| formula | symmetry | case | theory | remark | result |
|---|---|---|---|---|---|
| NiSi | Pnma | isostructural with MnP, axes chosen so that b < a < c, pulled parallel to [011], only the axial stress nonzero | r²SCAN | the structure may change to another form before the highest stress | energy relative to the unstrained structure at 15% tensile strain 91.2 meV/atom; energy relative to the unstrained structure at 17.5% tensile strain 114.5 meV/atom; energy relative to the unstrained structure at 18.8% tensile strain 127.9 meV/atom; energy relative to the unstrained structure at 19.4% tensile strain 135.1 meV/atom |
| reaction Ru(cymene)(tmm)* + O* → Ru(tmm)* + cyclo[C(CH(CH3)2)CH(O)CHC(CH3)CHCH]* on Ru(0001) | - | cymene: p-cymene, tmm: trimethylenemethane | optB88-vdW//rev-vdW-DF2 | this method puts whole depositions too far uphill | ΔE_r (each adsorbed species calculated separately) -1.29 eV |
| AlN | - | arsenic on the nitrogen site, charge +3, spin 1/2, about C1 symmetry, nucleus: Al with 4 N at 1.87 to 1.97 Å, 3.13 Å from the atom with the most spin | PBEsol on HSE06 geometries | - | e²qQ/h of ²⁷Al 8.00 MHz; net spin within the atom's Voronoi cell 0.005 electrons |
| surface reaction W(OH)* + H* → W* + H2O* on the Si-terminated tetragonal WSi2(112) surface | - | - | rev-vdW-DF2 | this method puts whole depositions too far uphill | ΔE_r (each adsorbed species calculated separately) 2.11 eV |
| amorphous In2O3 | - | In atom (bonded to 5 O; 2.61 Å from the defect) at an O vacancy (charge +2; the missing O was bonded to 3 In; nearest metals In at 2.2 Å, In at 2.4 Å, In at 2.6 Å, In at 3.2 Å and In at 3.6 Å) | LAK on r2SCAN geometries | such values missed their lab check, which had only other elements; a learned potential made the glass | QCC C_Q for In-115 355 MHz |
| gas-phase dissociation Ni(CO)3(SMe2)⁺ → Ni(CO)3 + Me2S⁺ | - | - | ωB97M-V//ωB97X-D3(BJ) | not checked against measurements; the double hybrid and the other functionals disagree | dissociation energy at 0 K 2.50 eV |
| LuAg4 | I4/m | r2SCAN-relaxed structure | LAK | - | mean Fermi velocity v_F 7.96 ×10⁵ m/s |
| the gas-phase reaction SiH3(NEt2) + H2O → SiH2(NEt2)(OH) + H2 | - | - | ωB97M(2)//PBE0-D3(BJ) | - | 298 K reaction enthalpy -97.5 kJ mol⁻¹ |